Simulation summary

We ran TASK on oxygen vacancy with incorporated hydrogen near the interface between amorphous ZrO2 and the amorphous Al2O3 beneath it (0.6 Å from interface 1 on the amorphous ZrO2 side) (remark: one site in one model; shallow levels aren't counted; the passivant doesn't stay bonded at the defect; a nearby site is lower; a lower state of another sort isn't counted; includes a wider rearrangement of the stack; its depth differs with its charge) and found that its equilibrium trap charge state with EF at Ev of a-ZrO2 is 3 e and its most stable charge state when EF lies at the CBM of a-ZrO2 is -1 e.